Rh4Ir2P (P4/mmm) by r2SCAN meta-GGA => atomic volume 14 Å³/atom